DFT results

r2SCAN run on (110)-oriented rutile ruthenium dioxide surface, outermost layer O, subsurface Ru2O2 finished: isotropic surface stress f (tensile positive) = 1.2 N/m
r2SCAN+rVV10 run on La3TiBi5 (P63/mcm), (10-11) surface, ending in half a plane of TiBi2 over La finished: isotropic surface stress f (tensile positive) = 1.4 N/m
r2SCAN run on (111)-oriented Heusler Ni2HfGa surface, outermost layer a half layer of Ga, subsurface Ni finished: isotropic surface stress f (tensile positive) = 1.5 N/m
r2SCAN run on (021)-oriented Ba2BiZrO6 surface (P-1, triclinic), outermost layer O, subsurface O finished: isotropic surface stress f (tensile positive) = 0.9 N/m
r2SCAN run on (001)-oriented Sr5Mo2N7 surface (P-1, triclinic), outermost layer Mo, subsurface N finished: isotropic surface stress f (tensile positive) = -0.2 N/m
r2SCAN run on HoCuSi (P63/mmc), (10-10) surface, ending in half a plane of Ho over CuSi finished: isotropic surface stress f (tensile positive) = -0.2 N/m
r2SCAN run on (10-11)-oriented LaZn5 surface (P6/mmm, hexagonal), outermost layer a half layer of Zn, subsurface Zn and LaZn2 finished: isotropic surface stress f (tensile positive) = 1.0 N/m
r2SCAN run on YAuSn (P63mc), (10-10) surface, ending in half a plane of Y over AuSn finished: isotropic surface stress f (tensile positive) = 0.0 N/m
r2SCAN run on (10-12)-oriented AgSbTeO6 surface (P-31c, trigonal), outermost layer 2 O, subsurface 2 O and SbTe finished: isotropic surface stress f (tensile positive) = 0.5 N/m
r2SCAN run on C15 ScIr2 (Fd-3m), (111) surface, ending in half a plane of Ir over Sc finished: isotropic surface stress f (tensile positive) = 2.4 N/m
r2SCAN+rVV10 run on (010)-oriented Ba8AgN2 surface (C2/m, monoclinic), outermost layer 2 Ba, subsurface Ba4AgN2 finished: isotropic surface stress f (tensile positive) = 0.3 N/m
r2SCAN run on (0001)-oriented CoSn-type NiIn surface, outermost layer a half layer of In, subsurface Ni3In finished: isotropic surface stress f (tensile positive) = 1.5 N/m
r2SCAN run on (001)-oriented RuSb surface (Pnma, orthorhombic), outermost layer Sb, subsurface Ru finished: isotropic surface stress f (tensile positive) = 0.6 N/m
r2SCAN run on (130)-oriented Hf3ZnN surface (Cmcm, orthorhombic), outermost layer Zn, subsurface 3 Hf finished: isotropic surface stress f (tensile positive) = 2.3 N/m
r2SCAN run on (110)-oriented A15 trimolybdenum silicide surface (Pm-3n, cubic), outermost layer a half layer of Si, subsurface Mo finished: isotropic surface stress f (tensile positive) = 3.1 N/m
r2SCAN run on (11-21)-oriented C40 tantalum digermanide surface, outermost layer TaGe2, subsurface TaGe2 and TaGe2 finished: isotropic surface stress f (tensile positive) = 1.6 N/m
r2SCAN run on ZrIr (Cmcm), (010) surface, ending in Zr over Ir finished: isotropic surface stress f (tensile positive) = 1.7 N/m
r2SCAN run on (041)-oriented Sc2RhB6 surface (Pbam, orthorhombic), outermost layer B, subsurface RhB2 finished: isotropic surface stress f (tensile positive) = 2.6 N/m
r2SCAN run on (010)-oriented Eu2SiN3 surface (Cmce, orthorhombic), outermost layer Eu, subsurface N finished: isotropic surface stress f (tensile positive) = 2.3 N/m
r2SCAN run on (112)-oriented LaPdIn4 surface (Cmcm, orthorhombic), outermost layer In, subsurface Pd finished: isotropic surface stress f (tensile positive) = 1.2 N/m
r2SCAN run on (101)-oriented orthorhombic PdSn surface, outermost layer Pd, subsurface PdSn finished: isotropic surface stress f (tensile positive) = 0.7 N/m
r2SCAN run on (110)-oriented Ca3Tl surface (Fm-3m, cubic), outermost layer Ca3Tl, subsurface Ca3Tl finished: isotropic surface stress f (tensile positive) = 1.5 N/m
r2SCAN run on cobalt monoboride (CoB) (Pnma, orthorhombic), (001)-oriented surface, outermost layer CoB, subsurface CoB finished: isotropic surface stress f (tensile positive) = 4.2 N/m
r2SCAN run on (100)-oriented half-Heusler ScPdSb surface (F-43m, cubic), outermost layer a half layer of Pd, subsurface ScSb finished: isotropic surface stress f (tensile positive) = 1.0 N/m
r2SCAN run on CuGa2S4 (P-42m), (100) surface, ending in half a plane of Ga over 2 S finished: isotropic surface stress f (tensile positive) = -0.2 N/m
r2SCAN+rVV10 run on (001)-oriented CsSmSiS4 surface (P212121, orthorhombic), outermost layer Cs, subsurface S (remark: 4f levels left out) finished: isotropic surface stress f (tensile positive) = 0.1 N/m
r2SCAN run on (100)-oriented EuMgPb surface (Pnma, orthorhombic), outermost layer Eu, subsurface Mg finished: isotropic surface stress f (tensile positive) = 0.4 N/m
r2SCAN run on (110)-oriented K2CdCr2O8·2H2O surface (P-1, triclinic), outermost layer O, subsurface O and H finished: isotropic surface stress f (tensile positive) = 0.4 N/m
r2SCAN run on (100)-oriented Y3Pt2Ga9 surface (Immm, orthorhombic), outermost layer Y3Pt2Ga9, subsurface Y3Pt2Ga9 finished: isotropic surface stress f (tensile positive) = 2.9 N/m
r2SCAN run on (001)-oriented Ba2Pd(PO4)2 surface (C2/m, monoclinic), outermost layer O, subsurface O and Ba finished: isotropic surface stress f (tensile positive) = 0.9 N/m
r2SCAN run on (100)-oriented Cu2GaF6 surface (Pnnm, orthorhombic), outermost layer 2 F, subsurface F finished: isotropic surface stress f (tensile positive) = 0.6 N/m
r2SCAN run on (0001)-oriented GdAl2Si2 surface (P-3m1, trigonal), outermost layer Al, subsurface Si finished: isotropic surface stress f (tensile positive) = 1.5 N/m